At the transition-state theory on rev-vdW-DF2//r2SCAN+rVV10 level, the reaction Co(C5H5)* + H2 → CoH* + CpH on Cu2O(100) with 5.6 bridging OH per nm² (a model of copper's native oxide), carrying the product of O-H* + CoCp2 → O-Co(C5H5)* + CpH (1.43 nm² cell, gas at 10 Pa) (remark: not checked against measurements; a bond of the adsorbed molecule is much longer than in the gas; a spin crossing wasn't calculated; the precursor's own reaction is doubtful) shows an Arrhenius activation energy E<sub>a</sub> with the adsorbed state as initial state, T = 250 °C of 0.55 eV and a base-10 logarithm of the unimolecular rate constant from the adsorbed state in s⁻¹ at 250 °C of 7.4. According to transition-state theory on r2SCAN+rVV10, the reaction CoCp2 → C10H9Co* + H* (by C-H scission; CoCp2 = bis(cyclopentadienyl)cobalt) at a full inhibitor layer of aniline (bound by aniline → C6H6N* + ½ H2; 1.9 per nm²) on bare Ru(0001) surface (cell footprint 1.57 nm², gas pressure set to 10 Pa) (remark: not checked against measurements; with estimated vibrations) has an Arrhenius activation energy E<sub>a</sub> with the adsorbed state as initial state, T = 250 °C of 0.06 eV, a log10 of the prefactor of the reaction from the adsorbed state in s⁻¹ at 250 °C of 11.7, a base-10 logarithm of the unimolecular rate constant from the adsorbed state in s⁻¹ at 250 °C of 11.2, a log10 k<sub>r</sub> (reverse reaction, k<sub>r</sub> in s⁻¹) at 250 °C of 5.4 and a log10 of the reaction probability at 250 °C of 0.0. At the HSE06-D3(BJ)//r2SCAN+rVV10 level, (cyclopentadienyl)tris(dimethylamido)hafnium adsorbed on chlorinated monoclinic HfO2(-111), with 2.3 terminal Cl and 6.9 bridging Cl per nm² (1.31 nm² cell) (remark: not checked against measurements; includes the strain of a crowded layer) shows an adsorption energy for molecular (undissociated) adsorption, negative if favourable of -0.93 eV. At the transition-state theory on optB88-vdW//r2SCAN+rVV10 level, SiCl4 adsorbed on Si<sub>0.5</sub>Ge<sub>0.5</sub>(100)-2×1 surface with one chlorine atom bonded to each end of every dimer (1.22 nm² surface unit cell) (remark: not checked against measurements; one random arrangement of the alloy) shows a log10 k<sub>des</sub> (k<sub>des</sub> in s⁻¹) for desorption of the intact molecule at 150 °C of 12.3 and a log10 k<sub>des</sub> (k<sub>des</sub> in s⁻¹) for desorption of the intact molecule at 250 °C of 13.0. According to r2SCAN+rVV10, bis(ethylcyclopentadienyl)ruthenium adsorbed on a full inhibitor layer of CF3C2H4SH (bound by CF3C2H4SH → C3H4SF3* + ½ H2; 5.6 per nm²), less one molecule per cell, on pristine (100) surface of TiN (1.78 nm² surface unit cell) has a closest approach of the molecule's H to any inhibitor F atom of 2.41 angstrom, a height of the precursor Ru atom above the topmost heavy atom of the undisturbed layer of 2.3 angstrom and a Q<sub>Bader</sub>(adsorbate) of 0.23 e. According to r2SCAN+rVV10, the reaction O-H* + AlHMe2 → O-AlHMe* + CH4 (AlHMe2 = hydridodimethylaluminium) on amorphous SiO<sub>2</sub> film surface with an areal OH density of 4.1/nm² (1.45 nm² surface unit cell) (remark: one patch of a glass that a learned potential made; the slab has a lower form) has a H–C separation at the saddle point for the bond that forms of 1.56 angstrom, an Al–O separation at the saddle point for the bond that forms of 1.82 angstrom, a d<sub>TS</sub>(O–H) of the bond cleaved in the reaction of 1.11 angstrom, a d<sub>TS</sub>(Al–C) of the bond cleaved in the reaction of 2.05 angstrom, a lower bound on the saddle-point imaginary frequency of 550 1/cm and a zero-point correction to the TS energy referenced to the separated reactants of -0.04 eV. According to optB88-vdW//r2SCAN+rVV10, the reaction [C3H7O]* + HfCp(NMe2)3 → NMe2* + [C3H7O]Hf(C5H5)(NMe2)2 (HfCp(NMe2)3 = (cyclopentadienyl)tris(dimethylamido)hafnium) at a full inhibitor layer of isopropanol (bound by iPrOH → C3H7O* + ½ H2; 3.4 per nm²), less one molecule per cell, on bare Cu(111) surface (1.48 nm² surface unit cell) (remark: not checked against measurements) has a reaction energy from the separated reactants to the adsorbed products of -1.08 eV and an overall reaction energy, separated reactants to separated products of -0.01 eV. At the transition-state theory on optB88-vdW//r2SCAN+rVV10 level, the reaction [C4H9S]* + Ru(tmm)(CO)3 → [C4H9S]Ru(tmm)(CO)2* + CO (Ru(tmm)(CO)3 = tricarbonyl(trimethylenemethane)ruthenium) at a full inhibitor layer of butanethiol (bound by BuSH → C4H9S* + ½ H2; 6.1 per nm²) on bare W(110) surface (cell footprint 1.48 nm², gas pressure set to 10 Pa) (remark: not checked against measurements; from a constrained structure, not a true saddle; with estimated vibrations) shows a base-10 logarithm of the unimolecular rate constant from the adsorbed state in s⁻¹ at 250 °C of -70.6. According to transition-state theory on r2SCAN+rVV10, the reaction Cl* + MoF6 → F* + MoF5Cl on β-Si<sub>3</sub>N<sub>4</sub>(0001) terminated with 6.0 Cl/nm² and 6.0 NH/nm² (cell footprint 1.50 nm², gas pressure set to 10 Pa) (remark: this method missed its lab check on sticking probabilities; with estimated vibrations) has a log10 of the prefactor of the reaction from the adsorbed state in s⁻¹ at 250 °C of 10.9 and a base-10 logarithm of the unimolecular rate constant from the adsorbed state in s⁻¹ at 250 °C of -5.4. At the ωB97M-V//r2SCAN+rVV10 level, the reaction Ru(cymene)(chd·H)* + H2 → RuH(cymene)(chd·H)* + H* (with that H on an atom that held the fragment) on hydroxylated monoclinic ZrO2(-111), with 4.5 bridging OH per nm², carrying the product of O-H* + Ru(cymene)(chd) → O-Ru(cymene)(chd·H)* (1.33 nm² surface unit cell) (remark: not checked against measurements) shows a reaction energy from the separated reactants to the adsorbed products of -0.11 eV. According to transition-state theory on rev-vdW-DF2//r2SCAN+rVV10, the reaction HfCl4 → HfCl3* + Cl* at a full inhibitor layer of aniline (bound by aniline → C6H6N* + H*; 2.7 per nm²), less one molecule per cell, on Al<sub>2</sub>O<sub>3</sub> (amorphous, bare surface) (cell footprint 1.11 nm², gas pressure set to 10 Pa) (remark: not checked against measurements; one patch of a glass that a learned potential made; with estimated vibrations) has an Arrhenius activation energy E<sub>a</sub> with the adsorbed state as initial state, T = 250 °C of 1.01 eV, a base-10 logarithm of the unimolecular rate constant from the adsorbed state in s⁻¹ at 250 °C of 3.4, a log10 k<sub>r</sub> (reverse reaction, k<sub>r</sub> in s⁻¹) at 250 °C of 4.3 and a log10 of the one-way (forward) rate per site in s⁻¹ at 250 °C, with no reverse reaction of 3.2. According to HSE06-D3(BJ)//r2SCAN+rVV10, the reaction [C4H10O3P]* + Ru(tmm)(CO)3 → [C4H10O3P]Ru(tmm)(CO)2* + CO (Ru(tmm)(CO)3 = tricarbonyl(trimethylenemethane)ruthenium) at a full inhibitor layer of butylphosphonic acid (bound by BuPO3H2 + OH* → PC4H10O3* + H2O; 3.4 per nm²) on amorphous MoO3 with 4.1 OH per nm² (a model of molybdenum's native oxide) (1.46 nm² cell) (remark: not checked against measurements; one patch of a glass that a learned potential made) has a reaction energy from the separated reactants to the adsorbed products of 0.95 eV and an overall reaction energy, separated reactants to separated products of 1.11 eV.